First-principles data

[vdW-DF-cx] Hf₄Al₂SiGe₃ (Cm) (remark: doubtful: it includes the strain energy of another functional's geometry): alloy formation enthalpy from the Immm parent compounds Hf₂AlSi₂ and Hf₂AlGe₂ = 3.411 meV atom⁻¹